Computed values

- Y4TeS2 (R-3m, #166): r2SCAN+D4 energy of formation -1.75 eV per atom
- ordered Ga0.125Al0.875N (Cm, #8), substitutional beryllium on the aluminum site: the study of a defect (r2SCAN, against HSE06's band edges, with one trapped carrier's self-interaction removed) defect's formation energy in mid-gap, under the growth that favours it 1.04 eV
- Rb2Sr(SeO3)2 (R-3m, #166), (0001) slab: r2SCAN+rVV10 semilocal electron affinity -0.19 eV, semilocal ionisation energy 4.52 eV
- K2PdS2 (Immm, #71): DFT (r2SCAN) density 3.42 g/cm³, energy above competing phases -71 meV/atom, cohesive energy 3.42 eV/atom
- La3ZnAlS7 (P6_3, #173), (0001) slab: DFT (r2SCAN) surface energy 0.68 J/m²
- BiZr4Te3 (Pmmn): r2SCAN+D4 net moment 0.00 μB per atom
- Y15TiSe16S16 (C2, #5): DFT (r2SCAN) bulk modulus 56 GPa
- CuAsSe (Pbcn, #60), neutral copper-site vacancy: DFT (r2SCAN) change of the net moment by a vacancy 0.00 μB
- CaCu6O8 (Fm-3m, #225): DFT (r2SCAN) shear modulus 45 GPa, Young's modulus 123 GPa
- In31PSe32S16 (Cm): HSEsol energy of formation -0.57 eV per atom
- TaNiGe (Pnma): DFT (PBEsol) shear modulus 84 GPa, Young's modulus 223 GPa
- CsTl3Sn (Cmcm, #63), (110) slab: RPBE (remark: relaxed again to an a axis 6% longer than its try's) adsorption energy of C by RPBE 4.86 eV
- Mg18Hg17InS36 (C2, #5): r2SCANh volume 24.2 Å³ per atom
- Ti3Sn2O10 (P-42_1m, #113): r2SCAN+rVV10 volume 11.0 Å³ per atom
- cubic Ca2Sn: hybrid DFT (HSE06) computed least direct gap 1.22 eV, computed band gap with spin-orbit coupling 0.93 eV [expt.: Ca2Sn (PbCl2 type, Pnma): band gap = 0.9 eV; Ca2Sn (Pnma): band gap = 0.9 eV (298 K)]
- ω-WB2: DFT (r2SCAN) density 12.45 g/cm³, cohesive energy 7.12 eV/atom, states at Fermi level 0.25 per eV per atom [expt.: WB2 (hexagonal): density = 12.75 g/cm³]